Simulation summary

MACE-MPA-0 (machine-learned potential) predicts that FeAg [P4/mmm] (lattice fixed to that of FePt) has a lowest ω_opt(Γ) (< 0 if imaginary) of 174.3 cm^-1.

DFT (PBEsol) predicts that Ca3P2 [P-3m1] has a lowest ω_opt(Γ) (< 0 if imaginary) of 142.9 cm^-1, an average ε∞ of 7.865 and a long-wavelength refractive index n∞ averaged over polarisation directions of 2.804.